Calculated properties

When a Ga atom (neighbours O at 1.84, 1.87 and 1.87 Å; H at 1.62 Å; nearest metal Zn at 3.16 Å; 1.62 Å from the defect) at an O vacancy holding two H (charge 0; as two H on metals; the missing O was bonded to 2 In, 1 Ga and 1 Zn; nearest metals In at 2.0 Å, Ga at 2.3 Å, In at 2.5 Å, Zn at 2.5 Å and Zn at 3.4 Å) in reduced-density amorphous InGaZnO4 (ρ = 4.75 g cm⁻³) is calculated with r2SCAN ΔSCF (remark: not checked against measurements; a learned potential made the glass), the Ga 2p chemical shift in binding energy, referenced to the average of all Ga sites in the defect-free film is 0.09 eV. When a shorted capacitor of polar (Pca21) Hf0.5Zr0.5O2 (111) between Ru(0001) electrodes (6 cation planes thick, ordered alloy, hcp Ru strained to fit the film, abrupt single-domain model, polarization counted from cubic fluorite, with 1/2 F added for each outermost cation at its top interface, polarized away from the top interface) is calculated with r2SCAN+rVV10 (remark: not checked against measurements), the out-of-plane electric field Ez inside the film (negative if antiparallel to P) is 2.0 MV/cm.